B4 Mn1 O7 (Cmcm) by r2SCAN+U → vibrational free energy (50 K) 121 meV/atom, vibrational free energy (100 K) 120 meV/atom, vibrational free energy (200 K) 117 meV/atom, vibrational free energy (298 K) 110 meV/atom, vibrational free energy (600 K) 63 meV/atom, vibrational free energy (1000 K) -46 meV/atom
Ag1 Sc1 Se2 (P-3m1) by r2SCAN → vibrational free energy (50 K) 23 meV/atom, vibrational free energy (100 K) 17 meV/atom, vibrational free energy (200 K) -9 meV/atom, vibrational free energy (298 K) -46 meV/atom, vibrational free energy (600 K) -203 meV/atom, vibrational free energy (1000 K) -472 meV/atom
olivine MnFeSiO4 by r2SCAN+U → vibrational free energy (50 K) 75 meV/atom, vibrational free energy (100 K) 74 meV/atom, vibrational free energy (200 K) 66 meV/atom, vibrational free energy (298 K) 51 meV/atom, vibrational free energy (600 K) -30 meV/atom, vibrational free energy (1000 K) -192 meV/atom
Ba2 La1 O6 Pa1 (P2_1/c) by r2SCAN → vibrational free energy (50 K) 43 meV/atom, vibrational free energy (100 K) 40 meV/atom, vibrational free energy (200 K) 23 meV/atom, vibrational free energy (298 K) -2 meV/atom, vibrational free energy (600 K) -122 meV/atom, vibrational free energy (1000 K) -338 meV/atom